Simulation summary

According to RPBE, H impurity at the (111) Σ7 twist grain boundary in fcc Cu (number of solute atoms per unit GB area = 0.86 nm⁻²) (remark: the same calculation in r2SCAN missed its lab check) has a segregation energy at the most stable site, relative to the most stable site in bulk Cu (negative = bound) of -0.11 eV.